First-principles data

| Compound | System | Theory | Remark | Result |
|---|---|---|---|---|
| O absorbed interstitially just under the Al-terminated Al3Ta(110) surface | 1.4 × 10¹⁴ O atoms/cm², most stable position in the 2.15–4.3 Å depth range | BEEF-vdW on rescaled rev-vdW-DF2 geometries | the same calculation in rev-vdW-DF2 missed its lab check on pure metals | absorption energy (O taken from gaseous H2O minus H2, negative if exothermic) 0.81 eV; energy relative to O on the surface 2.34 eV |
| subsurface interstitial P under the Ru(0001) surface | 1.7 P atoms/nm², most stable site 2.15 to 4.3 Å deep | RPBE on rescaled rev-vdW-DF2 geometries | the same calculation in rev-vdW-DF2 missed its lab check on pure metals | absorption energy (P taken from gaseous PH3 minus 3/2 H2, negative if exothermic) 3.51 eV; energy relative to P on the surface 5.29 eV |
| C absorbed interstitially just under the Si-terminated NiSi2(111) surface | 2.0 C atoms/nm², lowest-energy site within 2.58 Å below the surface | rev-vdW-DF2 | this method missed its lab check on pure metals | absorption energy (C taken from gaseous CH4 minus 2 H2, negative if exothermic) 3.75 eV; energy relative to C on the surface 0.42 eV |
| S at a subsurface interstitial site of Rh(111) | 1.8 × 10¹⁴ S atoms/cm², most stable position in the 2.15–4.3 Å depth range | BEEF-vdW on rescaled rev-vdW-DF2 geometries | the same calculation in rev-vdW-DF2 missed its lab check on pure metals | absorption energy (S taken from gaseous H2S minus H2, negative if exothermic) 1.92 eV; energy relative to S on the surface 4.05 eV |
| B at a subsurface interstitial site of Mo(110) | 1.8 B atoms/nm², lowest-energy site within 2.15 Å below the surface | RPBE on rescaled rev-vdW-DF2 geometries | the same calculation in rev-vdW-DF2 missed its lab check on pure metals | absorption energy (B taken from gaseous BH3 minus 3/2 H2, negative if exothermic) -0.16 eV; energy relative to B on the surface 0.57 eV |
| interstitial S in the subsurface of Al/Sc-terminated Al3Sc(111) | 1.1 × 10¹⁴ S atoms/cm², most stable position in the 2.15–4.3 Å depth range | BEEF-vdW on rescaled rev-vdW-DF2 geometries | the same calculation in rev-vdW-DF2 missed its lab check on pure metals; metastable, as a structure with a displaced host atom lies over 1 eV lower | absorption energy (S taken from gaseous H2S minus H2, negative if exothermic) 1.63 eV; energy relative to S on the surface 3.77 eV |
| B at a subsurface interstitial site of Pt(111) | 2.1 × 10¹⁴ B atoms/cm², most stable position in the 2.15–4.3 Å depth range | rev-vdW-DF2 | this method missed its lab check on pure metals | absorption energy (B taken from gaseous BH3 minus 3/2 H2, negative if exothermic) -1.40 eV; energy relative to B on the surface 0.21 eV |
| subsurface interstitial H under the Si-terminated C54-TiSi2(111) surface | axes a < b < c, 1.5 H atoms/nm², most stable site up to 2.15 Å deep | BEEF-vdW on rescaled rev-vdW-DF2 geometries | the same calculation in rev-vdW-DF2 missed its lab check on pure metals; the clean surface is partly reconstructed | absorption energy (H taken from gaseous ½ H2, negative if exothermic) 0.66 eV; energy relative to H on the surface 0.81 eV |